Simulation summary

the aqueous cleavage of the Si-H bond of SiH(SiH3)2-H (a cluster model of silicon) by water (helped by ethylenediamine), 3 further explicit waters, etchant at 1 mol/L, associative path; PBE0-D3(BJ)/SMD//B3LYP-D4 (remark: this method missed its lab check); Gibbs free energy of the reactant complex relative to the separated reactants at 25 °C 28.3 kJ/mol; free energy of the Si–O bond-forming transition state TS1 relative to the isolated reactants at 25 °C 64.8 kJ/mol; Gibbs energy of the addition intermediate at 25 °C measured from the isolated reactants 55.5 kJ/mol; free energy of the second transition state (Si–H bond breaking and hydrogen transfer) with respect to the isolated reactants at 25 °C 72.8 kJ/mol; Gibbs free energy of the product complex relative to the separated reactants at 25 °C -33.0 kJ/mol
WSi2 (530), C11b structure, unreconstructed, vicinal to (110); RPBE on rescaled PBEsol geometries (remark: not checked against measurements); surface energy 2.25 J/m2
Nd-doped tetragonal (P42/nmc) HfO2 with Nd on 6.25% of cation sites and compensating vacancies on 1.56% of O sites, epitaxially strained to the (111) plane of the polar phase at +2% biaxial strain, in its own lowest-energy orientation, single Hf30Nd2O63 SQS; PBEsol (remark: the same calculation in r2SCAN+rVV10 missed its lab check; the tetragonal cell is distorted, and is tetragonal only on average); one third of the trace of the static dielectric tensor at fixed strain 30.8; static εzz at fixed strain, z along the film normal and the fourfold axis at about 55° to z 25.0; smallest principal component of the clamped static dielectric tensor 23.4; intermediate principal value of the clamped static dielectric tensor 28.4; largest eigenvalue of the static dielectric tensor at fixed strain 40.5
amorphous In-Ga-Zn oxide (In:Ga:Zn = 1:3:6), Ga atom (bonded to 4 O at 1.85 to 1.90 Å), defect-free, quenched sample 4; HSE06 on r²SCAN geometries (remark: such values missed their lab check; a learned potential made the glass); ⁷¹Ga quadrupole coupling C_Q (eQV_zz/h) 23.3 MHz
InGaZnO4 (P2/m), Sn atom occupying an In lattice site neighboring a Zn vacancy defect, Ga and Zn ordered in rows, charge 0, spin 1/2, on the In site with 6 O at a mean 2.19 Å, about C1 symmetry, nucleus: In with 6 O at 2.13 to 2.24 Å, 3.3 Å from the atom with the most spin; r²SCAN on HSE06 geometries (remark: this charge is never the stable one; the isotropic part lacks core polarization); isotropic hyperfine coupling constant a_iso for ¹¹⁵In -7.42 MHz; b(¹¹⁵In) (A∥ = a + 2b) 0.14 MHz
2H-MoS2 (P6_3/mmc), Si atom occupying a S lattice site; r²SCAN+rVV10 with HSE06 band edges (remark: not converged with the cell's size; a charge may not be stable); acceptor ionization energy (0/-) 0.28 eV; (0/-) acceptor level below the conduction band 1.20 eV
stack of HfO2/SiO2 on Si0.75Ge0.25(001) strained to Si, interface 4, the lower (001) face of Si0.75Ge0.25 against SiO2; HSE06 (remark: one small model of the interface; the alloy is an ordered stand-in; this method missed its lab check); energy by which the VBM of amorphous SiO2 lies below the VBM of Si0.75Ge0.25 4.07 eV; conduction band step going from Si0.75Ge0.25 up to amorphous SiO2 2.48 eV
indium zinc oxide (amorphous, 2 In per 1 Zn), Zn atom (bonded to 4 O at 1.91 to 2.07 Å), pristine structure from quench run 2; r²SCAN with semicore states (remark: such values missed their lab check; a learned potential made the glass; the sign means little, as η is near 1); C_Q (e²qQ/h) of ⁶⁷Zn 28.7 MHz
vitreous Hf2Si2O5N2, reaction Si-N + HF → Si-F + H-N of one molecule with one Si-N bond, at one 1.78 Å bond picked for a low transition state and for a low product, with the attacked Si bonded to 3 O and 1 N, and the leaving N to 3 Si at angles of 116° and 120° to the bond; rev-vdW-DF2 on r²SCAN+rVV10 geometries (remark: the same calculation in r2SCAN+rVV10 missed its lab check on reaction energies; a learned potential made the glass; the search is unsure in glasses with a metal; the molecule splits at another bond first); product-state energy with the free molecule plus empty glass as the zero of energy (negative = more stable) -2.24 eV
gas-phase reaction CoCp2 → CoCp + Cp; ωB97M-V//PBE0-D3(BJ) (remark: not checked against measurements; unsure, as CCSD(T) disagrees; a ground state's spin is unsure); bond strength as the dissociation enthalpy at T = 298 K 347.8 kJ/mol; free energy change ΔG for the reaction at 298 K, 1 bar 289 kJ/mol; free energy change ΔG for the reaction at 500 K, 1 bar 248 kJ/mol; free energy change ΔG for the reaction at 700 K, 1 bar 208 kJ/mol
indium zinc oxide (amorphous, 1 In per 2 Zn), Zn atom (bonded to 4 O; 3.43 Å from the defect) at an O vacancy holding one H (charge +1; as H on metal; the missing O was bonded to 2 In and 2 Zn; nearest metals Zn at 2.0 Å, Zn at 2.1 Å, In at 2.1 Å, In at 2.4 Å and Zn at 3.4 Å); r2SCAN (remark: not checked against measurements; a learned potential made the glass; without the cell's charged background, about 0.2 eV higher per unit of positive charge; with the core hole its sign may differ); initial-state Zn 1s core-level shift (CLS) from the mean Zn binding energy in the defect-free film -0.10 eV; defect-induced initial-state shift in the Zn 1s binding energy of the same atom 0.15 eV
SiH3F* → SiH3* + F* on Mo(110); rev-vdW-DF2 (remark: not checked against measurements); ΔE of reaction with adsorbates at infinite separation 0.19 eV
reaction of adsorbed H2 with adsorbed Cl to give adsorbed HCl and adsorbed H on Si-terminated PtSi(011) (lattice constants b < a < c); r²SCAN+rVV10//rev-vdW-DF2 (remark: the same calculation in rev-vdW-DF2 missed its lab check); activation energy relative to the separately adsorbed reactants 1.09 eV
selenium vacancy in free-standing single-layer 2H-WSe2; r²SCAN+rVV10 (remark: such values missed their lab check); acceptor ionization energy (0/-) 1.53 eV; (0/-) acceptor level below the conduction band 0.17 eV; CTL (0/-1) w.r.t. vacuum -3.81 eV
intermediate of the gas-phase ligand exchange WH2Cp2 + AlCl3 → WH2CpCl + AlCpCl2, spin singlet, original and newly formed bonds coexisting; PW6B95-D3(BJ)//ωB97X-D3(BJ) (remark: not checked against measurements); ΔH_298 with respect to the isolated reactants 19.7 kJ/mol
c-In2O3, F atom occupying an O lattice site neighboring an In vacancy defect, charge -1, spin 1/2, on the In site with 6 O at a mean 2.19 Å, about C1 symmetry, nucleus: In with 6 O at 2.11 to 2.27 Å, 2.27 Å from the atom with the most spin; HSE06 (remark: this charge is never the stable one; the isotropic part lacks core polarization); principal ¹¹⁵In hyperfine coupling constant of smallest magnitude -57.1 MHz; ¹¹⁵In A-tensor principal component (middle in magnitude) -59.3 MHz; ¹¹⁵In hyperfine A-tensor eigenvalue with the largest absolute value -65.4 MHz
Hf in place of one Ni atom 0.5 Å below the Ni/Si-terminated NiSi(111) surface, axes b < a < c; rev-vdW-DF2 (remark: this method missed its lab check on pure metals; metastable, as a structure with a displaced host atom lies lower; reference state: metastable, as a structure with a displaced host atom lies lower); segregation energy E_seg with respect to the same type of site at a depth of 4.0 Å (negative if this site is favoured) -1.58 eV
dissociative (e,2e) reaction of gas-phase LaI2(OH) leading to neutral LaI(OH) and the I⁺ ion; ωB97M-V//ωB97X-D3(BJ) (remark: not checked against measurements; includes a large, rough spin-orbit shift); Eth (thermochemical, 0 K) 14.27 eV
gas-phase unimolecular decomposition of the ReO2F3 cation to ReOF3 + O⁺; ωB97M-V//ωB97X-D3(BJ) (remark: not checked against measurements); fragmentation energy at 0 K 6.38 eV
T-phase (P42/nmc) Hf0.5Zr0.5O2 (001) film with 6 layers of metal ions and vacuum on both sides, 2 NH-for-O substitution(s) per 26 Å² surface cell on each side, layer-by-layer Hf/Zr ordering, indices of the 3.6 × 3.6 × 5.2 Å bulk cell; r²SCAN+rVV10 (remark: not checked against measurements; it may have no barrier to the lower form; only metastable); in-plane surface stress τ in the direction of the 5.06 Å cell vector (positive in tension) 0.38 N/m; surface stress component perpendicular to the 5.06 Å axis (positive in tension) 0.45 N/m; absolute in-plane shear surface stress parallel to the 5.06 Å cell edge 4.70 N/m
aqueous Ge-O scission with HF as the etching species (GeCl2(OH)-OGeH3 cluster for GeO2), 3 additional explicit H₂O, etchant at 1 mol L⁻¹, associative reaction path; ωB97M-V/C-PCM//B3LYP-D4 (remark: this method missed its lab check; the change with temperature is unreliable; the vibrations don't confirm a saddle); log10 of the per-bond transition state theory rate in s⁻¹ at 80 °C in 1 M etchant 6.0
self-trapped holes (a peroxide at charge +2) in amorphous In-Ga oxide (In:Ga = 1:1), on atoms within a few Å of an O site at the top of the valence band, originally bonded to Ga at 1.91 Å, In at 2.04 Å, In at 2.13 Å; DD-PBE0 (remark: a learned potential made the glass; not checked against measurements, and a related check on crystals missed; a single hole may be bound too weakly; one site in one model); (2+/+) double donor level below the conduction band 2.25 eV; donor ionization energy (+/0) 2.46 eV; (2+/+) double donor level above the valence band 1.53 eV; (+/0) donor level above the valence band 1.32 eV
Pd_6 cluster on the clean GaN(10-10) surface, best structure from the search, no reaction with the substrate; r²SCAN+rVV10 (remark: this method missed its lab check; a larger cell may hold a lower, longer shape); binding energy per atom relative to isolated adatoms (positive = bound) 0.59 eV; E_(N−1) + E1 − EN (adsorbed clusters and isolated adatom) 0.80 eV; per-atom atomisation energy of the adsorbed cluster into gas-phase atoms, leaving the clean slab 3.54 eV; energy to split into supported clusters of 4 and 2 atoms 1.46 eV; energy to split into supported clusters of 3 and 3 atoms 1.52 eV
SiH2CH3 adsorbed on Co/Si-terminated CoSi(100); rev-vdW-DF2; net adsorbate charge (Bader partitioning of the electron density) 0.10 e; ΔWF on adsorption, 1.17 nm² per adsorbate -0.24 eV; largest harmonic frequency of the adsorbed species 3017 cm-1
aluminum replacing hafnium paired with a vacancy of oxygen at the 180-degree domain wall on (100) in polar orthorhombic (Pca21) Hf0.5Zr0.5O2, tetragonal pattern: kept, polar layers: in register, cation order: alternating planes along c, defect charge: +1, positions in nonpolar parent cell: (0, 0, 0) and (0.25, -0.25, -0.25), O site coordination: 3, wall area per defect: 51 Å², wall motion path: O stays in its cation tetrahedron; PBEsol on r²SCAN+rVV10 geometries (remark: not checked against measurements; depends on the cell's width); activation energy for motion of an equal area of pristine domain wall 0.294 eV
amorphous SiO2 with 4.1 OH per nm², reaction [C2H2N3]* + HfCl4 → Cl* + [C2H2N3]HfCl3 at a full inhibitor layer of 1,2,4-triazole (bound by triazole + OH* → C2H2N3* + H2O; 3.4 per nm²), less one molecule per cell,, 1.45 nm² cell; r²SCAN+rVV10 (remark: one patch of a glass that a learned potential made; the slab has a lower form); Bader partial charge on the reacting Si atom in the transition-state structure 3.27 e; Bader partial charge on the reacting N atom in the transition-state structure -0.90 e; Bader partial charge on the reacting Hf atom in the transition-state structure 2.48 e; Bader partial charge on the reacting Cl atom in the transition-state structure -0.74 e
clean Ru(0001), one impact of a neutral 25 eV F atom, normally incident on a substrate at 0 K, aimed 0.1 Å off the outermost ruthenium atom, along a line 0.10 Å from top-layer ruthenium and 1.48 Å from ruthenium 2.0 Å beneath the top; r²SCAN molecular dynamics (remark: not checked against measurements; one trajectory, not a mean); number of ruptured substrate bonds in the final configuration 0.00
gaseous AlF3(CO), name: carbonyltrifluoroaluminium; ωB97M-V//ωB97X-D3(BJ); F(2p) character of the hole left by vertical ionisation 100 %; √⟨r²⟩ of the orbital emptied upon vertical ionization 1.8 Å
aqueous [Cd(C2H4NO2)(H2O)4]⁺ ion, octahedral, singlet, ligand bound by 1 amine N and 1 carboxyl O; ligand, in any protonation state: glycinate; ωB97M-V/SMD//B3LYP-D4 with no outer waters; intrinsic atomic orbital partial charge on cadmium 1.57 e; intrinsic atomic orbital charge on the glycinate ligand -0.80 e; ⟨q_IAO⟩ of the H₂O ligands 0.06 e; charge of the most positive hydrogen atom in the intrinsic atomic orbital basis 0.432 e
normally bonded O atom near the interface of amorphous Al2O3 on bixbyite In2O3(001), 1.2 Å into the amorphous Al2O3 from interface 1, total charge +1, reaction: O-H → H on another O, sought towards the channel's middle; HISS + transition-state theory with a kT/h prefactor (remark: one path at one site in one model; not checked against measurements); log10(kf/s⁻¹) with zero-point energy correction at 125 °C -3.3; log10(kf/s⁻¹) with zero-point energy correction at 400 °C 3.5
the gas-phase reaction Ti(NEt2)(OMe)3 → Ti(NHEt)(OMe)3 + C2H4; CCSD(T)//PBE0-D3(BJ) (remark: not checked against measurements); one-step enthalpy of the transition state relative to the reactants at 298 K 275.1 kJ/mol
freestanding nanosheet of polar Pmn2_1-phase HfO2 with (110) faces and 5 cation layers, 3.4 × 5.1 × 3.8 Å cell setting, +1.5% equibiaxial strain, adsorbate-free; r²SCAN+rVV10 (remark: not checked against measurements); polar displacement ratio u_mid/u_bulk (mid-film component along u_bulk) 102 %; modulus of the in-plane polar displacement uIP (cations relative to anions, slab centre) 0.336 Å; out-of-plane cation–anion polar displacement magnitude δ⊥ at the film center 0.000 Å